Calculated properties

## CaSn₂Br₆ (C2/m)
HSE results
remark: doubtful: it includes the strain energy of another functional's geometry
E_form: -1.30 eV/atom

## NaCu₄Se₄ (P3̄m1)
r²SCAN results
E_form: -0.40 eV/atom

## hexagonal TaB₂
r²SCAN results
E_form: -0.66 eV/atom
measured: formation enthalpy -209.2 kJ/mol (hexagonal, 298 K)

## Sc₂AsSe (P6₃/mmc)
DFT-LDA results
remark: doubtful: it includes the strain energy of another functional's geometry
E_form: -1.63 eV/atom

## Pt2CoPdNi4Si4 (I4mm)
GGA-PBEsol results
E_form: -0.65 eV/atom

## WAgCu (I4mm)
SevenNet-l3i5 (machine-learned potential) results
E_form: 0.48 eV/atom

## La₂Ru₂Ga (C2/c)
HSE results
E_form: -0.48 eV/atom

## BaNiGe (P4/nmm)
PET-OMat-S (machine-learned potential) results
E_form: -0.45 eV/atom

## ordered Pd₃Al₀.₅In₀.₅ (Fm3̄m)
r²SCAN results
E_form: -0.53 eV/atom

## Lu4PdAuCu2 (Pm)
HSE results
E_form: -0.63 eV/atom

## MnFeAl (P4/nmm)
GGA-PBEsol results
E_form: -0.25 eV/atom

## Bi3SbS2Te4 (Pm)
r²SCAN+rVV10 results
remark: doubtful: it includes the strain energy of another functional's geometry
E_form: -0.27 eV/atom